DFT results

crystal, space group, case, method, result
lanthanum nitride LaN, Imm2, (010) facet, r²SCAN, surface energy 0.67 J/m²
MgAl2Se4, R-3m, -, r²SCAN, electronic permittivity by r2SCAN 5.28